{"compound": "ZrTi2PtSi4", "space_group": "Pm", "system": "-0.5% biaxial strain in the (001) plane", "method": "PBEsol", "lattice constant a [Å]": 4.917, "lattice constant b [Å]": 3.689, "lattice constant c [Å]": 6.778, "density [g/cm³]": 6.678, "mean distance to the nearest neighbour [Å]": 2.471, "shortest distance from Pt to its first shell of neighbours [Å]": 2.435}